First-principles data

hexagonal BN, N-on-B antisite next to a H interstitial, at the measured lattice, charge -2, spin 1/2, about C1 symmetry, nucleus: N with 3 B at 1.43 to 1.47 Å, 3.06 Å from the atom with the most spin; r2SCAN on HSE06 geometries (remark: the sign means little, as η is near 1); CQ(¹⁴N) 0.22 MHz
wurtzite AlN (space group P63mc), Zr on Al's site next to interstitial H, charge +1, spin 1/2, about Cs symmetry, nucleus: N with 4 Al at 1.90 to 1.92 Å and 1 H at 2.04 Å, 2.04 Å from the atom with the most spin, mean of 2 alike; r2SCAN on HSE06 geometries (remark: this charge is never the stable one); CQ(¹⁴N) 0.40 MHz; local spin population from Voronoi analysis 0.086 electrons
wurtzite GaN, Os incorporated on the Ga sublattice, charge +3, spin 1, about C3v symmetry, nucleus: N with 1 Os at 1.88 Å and 3 Ga at 2.08 Å, 1.88 Å from the atom with the most spin; r2SCAN on HSE06 geometries; CQ(¹⁴N) 1.23 MHz; local spin population from Voronoi analysis 0.172 electrons